First-principles data

crystal  symmetry  theory  result
ordered In$_{0.5}$Al$_{1.5}$O$_{3}$  P2$_{1}$/m, #11  r²SCAN  formation energy -2.89 eV per atom
CaH$_{5}$La  P4/mmm, #123  r²SCAN  net magnetic moment 0.00 μB per atom